3C-carborundum [F-43m], oxygen-for-carbon substitution (O_C), 3C polytype, q = +1, S = 1/2, ~Td | DD-PBE0 on HSE06 geometries (remark: the cell is far too small for this state) | sum of C atomic spin populations 0.20 electrons | sum of O atomic spin populations 0.02 electrons | sum of Si atomic spin populations 0.78 electrons